Relaxed structures from a DFT study of Pb on Si's site at the perfect screw dislocation in Si (Fd-3m)

They can include metastable forms and reference structures, such as a clean host or a free molecule. Learned potentials proposed many of the starting structures, and made any amorphous part.

The defect in the dipole's cell (PbSi575, charge +2), relaxed in r2SCAN:
576
Lattice="20.3435 -18.8596 1.9249 19.8426 18.8596 -1.9245 0 0 15.3992" pbc="T T T"
Si 28.891 9.821 -0.962
Si 13.283 8.963 -0.69
Si 26.655 9.084 -0.743
Si 24.428 5.962 -0.554
Si 13.275 6.608 -0.623
Si 15.501 9.771 -0.554
Si 24.41 13.013 -0.582
Si 17.759 5.879 -0.464
Si 19.976 6.685 -0.455
Si 19.97 9.044 -0.499
Si 22.191 9.849 -0.542
Si 15.502 12.13 -0.523
Si 22.187 12.209 -0.49
Si 17.72 12.934 -0.449
Si 17.784 3.523 -0.319
Si 17.702 15.291 -0.316
Si 19.911 16.107 -0.297
Si 15.727 0.364 -0.025
Si 39.065 0.387 0.005
Si 19.853 18.46 -0.046
Si 13.563 -0.452 0.051
Si 5.595 0.443 0.079
Si 28.811 0.557 0.199
Si 24.653 -3.498 0.405
Si 13.5 -2.81 0.364
Si 5.485 2.787 0.36
Si 34.528 3.474 0.384
Si 32.309 2.657 0.5
Si 11.314 -3.699 0.645
Si 26.87 -2.687 0.565
Si 7.715 3.51 0.611
Si 11.305 -6.018 0.718
Si 7.709 5.884 0.708
Si 29.153 -6.687 0.838
Si 30.021 6.678 0.838
Si 30.022 9.036 0.915
Si 9.052 -6.68 1.04
Si 9.927 9.011 0.974
Si 9.924 6.649 1.055
Si 31.362 -5.907 1.183
Si 27.759 3.695 1.214
Si 27.766 6.014 1.154
Si 12.16 9.759 1.193
Si 25.544 9.853 1.232
Si 31.356 -3.533 1.274
Si 14.405 5.843 1.345
Si 25.543 12.218 1.295
Si 6.762 -2.661 1.375
Si 12.199 2.677 1.351
Si 16.626 6.645 1.438
Si 23.319 6.713 1.398
Si 16.622 9.003 1.386
Si 23.315 9.072 1.366
Si 18.842 9.807 1.426
Si 14.379 12.912 1.391
Si 4.544 -3.483 1.496
Si 33.586 -2.804 1.526
Si 25.548 2.86 1.482
Si 14.418 3.484 1.495
Si 21.1 5.909 1.476
Si 18.837 12.164 1.47
Si 21.053 12.971 1.457
Si 10.28 -0.549 1.605
Si 18.91 2.739 1.637
Si 21.121 3.55 1.611
Si 21.028 15.327 1.601
Si 25.423 0.527 1.69
Si 33.486 -0.458 1.797
Si 23.314 -0.377 1.9
Si 2.198 0.418 1.903
Si 12.398 0.353 1.886
Si 18.981 0.386 1.908
Si 35.706 0.36 1.902
Si 16.775 -0.429 1.958
Si 6.674 -0.337 2.026
Si 19.159 -16.12 2.181
Si 21.368 -15.305 2.202
Si 21.288 -3.532 2.218
Si 16.83 -2.783 2.192
Si 21.349 -12.949 2.337
Si 19.09 -6.695 2.344
Si 14.617 -3.586 2.293
Si 23.504 -2.72 2.27
Si 35.656 2.704 2.262
Si 4.36 3.576 2.286
Si 16.884 -12.218 2.375
Si 23.566 -12.148 2.413
Si 16.877 -9.857 2.428
Si 23.567 -9.789 2.447
Si 19.098 -9.055 2.387
Si 14.631 -5.942 2.424
Si 21.309 -5.891 2.358
Si 14.661 -13.02 2.462
Si 25.795 -6.628 2.523
Si 10.151 -2.772 2.512
Si 31.179 3.52 2.543
Si 12.416 -9.086 2.622
Si 25.786 -8.984 2.586
Si 12.415 -6.738 2.63
Si 28.052 -3.522 2.603
Si 29.039 0.633 2.648
Si 28.041 -5.885 2.705
Si 8.81 2.869 2.657
Si 31.169 5.875 2.691
Si 8.707 0.563 2.933
Si 28.892 9.831 2.895
Si 7.933 -5.864 3.031
Si 11.057 5.847 3.045
Si 32.509 -6.75 3.107
Si 28.937 2.905 3.05
Si 26.663 6.715 3.144
Si 26.661 9.075 3.135
Si 7.943 -3.495 3.153
Si 30.258 -2.781 3.222
Si 11.057 3.481 3.187
Si 13.28 6.632 3.232
Si 13.276 8.994 3.165
Si 24.437 5.938 3.321
Si 19.967 9.037 3.348
Si 15.501 9.78 3.296
Si 22.187 9.844 3.304
Si 15.496 12.137 3.327
Si 24.406 13.002 3.257
Si 34.714 -3.591 3.444
Si 24.45 3.58 3.448
Si 17.752 5.871 3.384
Si 19.971 6.678 3.392
Si 22.184 12.202 3.357
Si 17.714 12.941 3.402
Si 36.925 -2.785 3.547
Si 3.394 -2.716 3.476
Si 15.558 2.698 3.474
Si 17.773 3.512 3.526
Si 17.694 15.299 3.537
Si 22.24 2.775 3.557
Si 19.904 16.11 3.558
Pb 26.836 -0.32 3.745
Si 3.242 -0.375 3.82
Si 36.877 -0.43 3.781
Si 15.598 0.355 3.834
Si 22.291 0.424 3.831
Si 39.082 0.385 3.831
Si 19.834 18.461 3.828
Si 13.373 -0.459 3.932
Si 20.101 -0.398 3.86
Si 5.405 0.438 3.897
Si 32.548 0.354 3.855
Si 22.495 -16.091 4.103
Si 18.029 -15.347 4.138
Si 17.953 -3.564 4.131
Si 20.165 -2.751 4.113
Si 30.437 -0.553 4.096
Si 13.486 -2.803 4.212
Si 5.471 2.797 4.212
Si 34.522 3.488 4.248
Si 18.006 -12.989 4.28
Si 24.688 -12.929 4.34
Si 20.225 -12.185 4.272
Si 20.216 -9.827 4.315
Si 15.757 -6.719 4.337
Si 22.427 -6.673 4.307
Si 17.975 -5.921 4.264
Si 24.626 -3.524 4.268
Si 13.554 -12.226 4.433
Si 15.763 -9.076 4.369
Si 22.436 -9.03 4.359
Si 24.645 -5.88 4.41
Si 32.301 2.68 4.378
Si 26.909 -12.149 4.513
Si 13.545 -9.876 4.502
Si 26.912 -9.794 4.526
Si 11.254 -3.526 4.459
Si 26.88 -2.876 4.462
Si 7.655 3.685 4.498
Si 11.264 -5.9 4.555
Si 7.668 6.004 4.573
Si 29.153 -6.693 4.704
Si 30.02 6.654 4.682
Si 29.142 -9.05 4.774
Si 9.931 9.02 4.828
Si 30.017 9.018 4.761
Si 9.047 -6.665 4.898
Si 9.921 6.663 4.901
Si 31.403 -6.024 5.021
Si 27.803 5.877 5.02
Si 31.42 -3.705 5.09
Si 27.815 3.494 5.111
Si 12.159 9.772 5.07
Si 25.53 9.874 5.078
Si 25.529 12.229 5.147
Si 6.771 -2.693 5.195
Si 12.209 2.647 5.228
Si 14.405 5.831 5.192
Si 23.309 6.717 5.249
Si 16.623 9 5.234
Si 23.309 9.075 5.215
Si 4.55 -3.5 5.334
Si 14.426 3.468 5.348
Si 21.093 5.912 5.325
Si 16.626 6.64 5.288
Si 18.844 9.806 5.274
Si 18.841 12.166 5.316
Si 14.383 12.912 5.251
Si 21.06 12.975 5.304
Si 33.604 -2.812 5.376
Si 25.566 2.818 5.396
Si 21.039 15.333 5.446
Si 8.687 0.533 5.452
Si 18.901 2.739 5.483
Si 21.111 3.554 5.461
Si 33.685 -0.455 5.698
Si 6.569 -0.37 5.731
Si 18.962 0.386 5.734
Si 16.773 -0.433 5.759
Si 23.409 -0.374 5.792
Si 2.196 0.416 5.803
Si 35.844 0.362 5.771
Si 12.294 0.323 5.879
Si 25.576 0.504 5.856
Si 19.165 -16.123 6.027
Si 21.375 -15.315 6.049
Si 16.822 -2.785 6.032
Si 14.611 -3.593 6.138
Si 21.286 -3.529 6.073
Si 23.502 -2.722 6.134
Si 35.678 2.703 6.106
Si 4.356 3.574 6.143
Si 21.352 -12.958 6.186
Si 16.884 -12.212 6.229
Si 19.099 -9.052 6.241
Si 19.091 -6.693 6.2
Si 21.31 -5.889 6.211
Si 14.663 -13.013 6.325
Si 23.571 -12.158 6.263
Si 16.878 -9.853 6.281
Si 23.563 -9.802 6.297
Si 14.629 -5.948 6.265
Si 12.407 -9.088 6.445
Si 25.79 -9.025 6.433
Si 12.405 -6.731 6.433
Si 25.785 -6.666 6.373
Si 8.818 2.754 6.364
Si 31.127 3.48 6.423
Si 28.032 -3.574 6.475
Si 10.16 -2.882 6.504
Si 31.135 5.85 6.548
Si 28.022 -5.923 6.586
Si 30.356 -0.579 6.635
Si 28.89 9.818 6.739
Si 10.26 -0.577 6.782
Si 7.916 -5.86 6.889
Si 30.269 -2.889 6.932
Si 11.04 5.841 6.888
Si 26.653 6.726 6.947
Si 32.506 -6.733 7.005
Si 7.913 -3.495 7.031
Si 11.025 3.475 7.008
Si 13.283 8.962 7.009
Si 26.655 9.076 6.957
Si 28.917 2.754 7.062
Si 13.275 6.607 7.076
Si 15.501 9.771 7.145
Si 24.41 13.013 7.116
Si 17.758 5.878 7.236
Si 24.429 5.955 7.169
Si 19.975 6.685 7.245
Si 19.97 9.044 7.2
Si 22.19 9.849 7.156
Si 15.503 12.13 7.177
Si 22.186 12.21 7.209
Si 34.713 -3.593 7.302
Si 3.413 -2.717 7.318
Si 15.575 2.706 7.333
Si 24.435 3.604 7.307
Si 17.72 12.934 7.25
Si 36.921 -2.783 7.409
Si 22.23 2.773 7.402
Si 17.783 3.522 7.381
Si 17.703 15.29 7.384
Si 19.912 16.108 7.402
Si 32.392 0.319 7.552
Si 13.563 -0.452 7.749
Si 3.372 -0.374 7.678
Si 20.052 -0.401 7.701
Si 36.885 -0.433 7.685
Si 15.727 0.363 7.674
Si 22.248 0.416 7.663
Si 39.069 0.388 7.708
Si 19.856 18.46 7.656
Si 26.663 -0.374 7.771
Si 5.595 0.442 7.778
Si 22.489 -16.09 7.964
Si 18.042 -15.337 7.984
Si 17.937 -3.564 7.979
Si 20.147 -2.754 7.961
Si 28.788 0.534 7.976
Si 18.015 -12.982 8.129
Si 20.232 -12.179 8.118
Si 17.962 -5.922 8.115
Si 24.643 -3.508 8.113
Si 13.499 -2.811 8.063
Si 5.485 2.786 8.06
Si 34.526 3.469 8.085
Si 24.689 -12.93 8.2
Si 20.224 -9.821 8.163
Si 15.75 -9.082 8.22
Si 22.444 -9.021 8.207
Si 15.742 -6.724 8.189
Si 22.437 -6.662 8.157
Si 32.307 2.646 8.202
Si 13.525 -12.231 8.287
Si 13.522 -9.865 8.35
Si 24.66 -5.867 8.256
Si 11.314 -3.701 8.344
Si 26.865 -2.709 8.268
Si 7.716 3.508 8.311
Si 26.904 -12.133 8.412
Si 26.909 -9.784 8.406
Si 11.304 -6.019 8.418
Si 7.709 5.881 8.409
Si 30.015 6.671 8.538
Si 29.149 -9.056 8.636
Si 29.155 -6.7 8.566
Si 30.019 9.031 8.615
Si 9.052 -6.683 8.74
Si 9.929 9.003 8.682
Si 9.925 6.643 8.758
Si 31.365 -5.909 8.886
Si 27.751 3.686 8.928
Si 27.762 6.006 8.859
Si 12.162 9.757 8.894
Si 25.543 9.855 8.929
Si 31.361 -3.533 8.976
Si 12.198 2.676 9.05
Si 14.405 5.843 9.044
Si 25.543 12.219 8.993
Si 6.762 -2.662 9.074
Si 16.625 6.645 9.137
Si 23.314 6.724 9.104
Si 16.622 9.003 9.085
Si 23.312 9.081 9.068
Si 18.842 9.807 9.125
Si 14.381 12.911 9.091
Si 4.544 -3.483 9.195
Si 33.589 -2.804 9.228
Si 25.564 2.802 9.222
Si 14.417 3.484 9.193
Si 21.098 5.911 9.177
Si 18.837 12.165 9.17
Si 21.053 12.973 9.155
Si 10.279 -0.55 9.302
Si 18.907 2.739 9.338
Si 21.118 3.551 9.316
Si 21.029 15.328 9.3
Si 33.48 -0.458 9.499
Si 23.331 -0.38 9.628
Si 2.2 0.419 9.604
Si 12.397 0.353 9.584
Si 18.967 0.387 9.619
Si 25.494 0.443 9.583
Si 35.703 0.36 9.603
Si 16.765 -0.43 9.662
Si 6.674 -0.338 9.726
Si 19.16 -16.119 9.882
Si 21.369 -15.304 9.902
Si 21.276 -3.537 9.917
Si 16.826 -2.785 9.893
Si 21.349 -12.948 10.038
Si 19.087 -6.698 10.045
Si 14.614 -3.588 9.994
Si 23.487 -2.723 9.972
Si 35.659 2.704 9.962
Si 4.361 3.576 9.986
Si 16.881 -12.22 10.075
Si 23.567 -12.146 10.114
Si 16.874 -9.86 10.128
Si 23.567 -9.787 10.147
Si 19.096 -9.057 10.088
Si 14.628 -5.944 10.125
Si 21.305 -5.894 10.059
Si 14.658 -13.026 10.163
Si 25.793 -6.629 10.224
Si 10.151 -2.772 10.211
Si 31.157 3.484 10.244
Si 12.412 -9.09 10.322
Si 25.786 -8.984 10.287
Si 12.413 -6.741 10.331
Si 28.044 -3.499 10.304
Si 28.03 -5.868 10.418
Si 8.81 2.867 10.357
Si 31.152 5.849 10.388
Si 28.811 0.561 10.5
Si 8.707 0.562 10.633
Si 28.892 9.832 10.594
Si 7.932 -5.864 10.73
Si 11.059 5.841 10.746
Si 32.511 -6.752 10.809
Si 28.909 2.869 10.765
Si 26.659 6.725 10.842
Si 26.66 9.081 10.833
Si 7.943 -3.495 10.852
Si 30.257 -2.778 10.919
Si 11.057 3.477 10.887
Si 13.28 6.631 10.932
Si 13.277 8.993 10.865
Si 24.435 5.943 11.018
Si 19.966 9.039 11.048
Si 15.502 9.779 10.996
Si 22.183 9.852 11.003
Si 15.498 12.137 11.027
Si 24.407 13.004 10.956
Si 34.714 -3.592 11.146
Si 24.451 3.585 11.146
Si 17.749 5.872 11.083
Si 19.968 6.68 11.091
Si 22.183 12.208 11.056
Si 17.715 12.941 11.102
Si 36.925 -2.785 11.247
Si 3.394 -2.715 11.175
Si 15.555 2.699 11.174
Si 17.769 3.515 11.225
Si 17.694 15.298 11.237
Si 22.242 2.772 11.258
Si 19.904 16.11 11.257
Si 26.782 -0.336 11.423
Si 3.243 -0.375 11.52
Si 36.877 -0.43 11.48
Si 15.588 0.356 11.534
Si 22.285 0.419 11.54
Si 32.511 0.358 11.544
Si 39.082 0.386 11.53
Si 19.834 18.461 11.527
Si 13.366 -0.459 11.632
Si 20.095 -0.399 11.563
Si 5.406 0.439 11.596
Si 22.496 -16.09 11.803
Si 18.032 -15.344 11.837
Si 17.949 -3.567 11.832
Si 20.16 -2.753 11.814
Si 30.397 -0.554 11.812
Si 13.484 -2.803 11.912
Si 5.472 2.797 11.912
Si 34.524 3.489 11.946
Si 18.008 -12.986 11.98
Si 24.688 -12.929 12.04
Si 20.228 -12.179 11.971
Si 20.223 -9.819 12.014
Si 15.754 -6.724 12.037
Si 22.441 -6.654 12.007
Si 17.972 -5.924 11.965
Si 24.642 -3.484 11.954
Si 13.54 -12.241 12.133
Si 15.757 -9.083 12.069
Si 22.444 -9.015 12.058
Si 24.663 -5.848 12.106
Si 26.861 -2.663 12.082
Si 32.303 2.683 12.077
Si 26.91 -12.149 12.212
Si 13.538 -9.887 12.201
Si 26.912 -9.794 12.226
Si 11.253 -3.525 12.159
Si 7.656 3.685 12.198
Si 11.263 -5.899 12.254
Si 7.669 6.003 12.273
Si 29.15 -6.687 12.403
Si 30.021 6.658 12.379
Si 29.141 -9.047 12.474
Si 9.932 9.017 12.523
Si 30.019 9.021 12.458
Si 9.047 -6.665 12.598
Si 9.921 6.661 12.599
Si 31.402 -6.024 12.72
Si 27.802 5.9 12.717
Si 31.415 -3.706 12.791
Si 27.809 3.528 12.8
Si 12.159 9.772 12.769
Si 25.529 9.879 12.777
Si 25.529 12.232 12.847
Si 6.771 -2.692 12.894
Si 12.209 2.646 12.929
Si 14.405 5.831 12.893
Si 23.303 6.73 12.938
Si 16.623 9.001 12.934
Si 23.306 9.085 12.91
Si 14.382 12.912 12.949
Si 4.551 -3.499 13.033
Si 14.426 3.468 13.049
Si 21.091 5.914 13.023
Si 16.625 6.641 12.988
Si 18.844 9.807 12.975
Si 18.841 12.166 13.016
Si 21.059 12.976 13.005
Si 33.598 -2.811 13.075
Si 25.581 2.798 13.069
Si 21.039 15.334 13.147
Si 8.687 0.533 13.153
Si 18.898 2.741 13.18
Si 21.109 3.556 13.157
Si 33.669 -0.45 13.383
Si 6.57 -0.37 13.431
Si 18.949 0.387 13.428
Si 25.7 0.451 13.353
Si 16.765 -0.434 13.456
Si 23.469 -0.366 13.463
Si 2.196 0.416 13.502
Si 35.833 0.362 13.463
Si 12.292 0.323 13.581
Si 19.167 -16.122 13.726
Si 21.377 -15.313 13.748
Si 16.821 -2.785 13.733
Si 14.61 -3.592 13.838
Si 21.293 -3.524 13.77
Si 23.509 -2.71 13.826
Si 35.678 2.703 13.804
Si 4.357 3.575 13.842
Si 21.355 -12.955 13.885
Si 16.885 -12.21 13.928
Si 19.101 -9.048 13.94
Si 19.095 -6.689 13.898
Si 21.315 -5.883 13.911
Si 14.663 -13.013 14.023
Si 23.573 -12.153 13.962
Si 16.879 -9.851 13.98
Si 23.568 -9.795 13.996
Si 14.628 -5.948 13.965
Si 12.407 -9.087 14.143
Si 25.794 -9.014 14.13
Si 12.405 -6.729 14.132
Si 25.79 -6.651 14.067
Si 28.01 -3.499 14.126
Si 8.818 2.754 14.064
Si 31.136 3.493 14.116
Si 10.161 -2.881 14.204
Si 31.14 5.861 14.245
Si 28.014 -5.869 14.258
Si 30.38 -0.584 14.313
Si 10.26 -0.577 14.484
Si 7.916 -5.858 14.588
Si 30.26 -2.885 14.63
Si 11.04 5.842 14.587
Si 26.653 6.737 14.644
Si 32.505 -6.733 14.704
Si 7.913 -3.494 14.731
Si 28.924 2.783 14.734
Si 11.025 3.475 14.709
Si 34.71 -3.593 15
Si 3.413 -2.717 15.018
Si 15.575 2.706 15.033
Si 24.431 3.616 14.964
Si 36.919 -2.784 15.107
Si 22.232 2.774 15.094
Si 32.399 0.327 15.253
Si 22.262 0.415 15.325
Si 3.372 -0.373 15.378
Si 20.061 -0.399 15.377
Si 26.682 -0.362 15.382
Si 36.879 -0.433 15.377
Si 22.489 -16.089 15.663
Si 18.043 -15.337 15.682
Si 17.943 -3.561 15.678
Si 20.155 -2.75 15.658
Si 18.016 -12.981 15.827
Si 20.233 -12.177 15.817
Si 17.965 -5.919 15.813
Si 24.689 -12.928 15.899
Si 20.226 -9.819 15.862
Si 15.753 -9.079 15.919
Si 22.446 -9.017 15.906
Si 15.746 -6.72 15.887
Si 22.443 -6.657 15.856
Si 13.53 -12.224 15.985
Si 13.525 -9.86 16.048
Si 24.666 -5.859 15.953
Si 26.904 -12.13 16.11
Si 26.91 -9.78 16.101
Si 29.148 -9.046 16.32
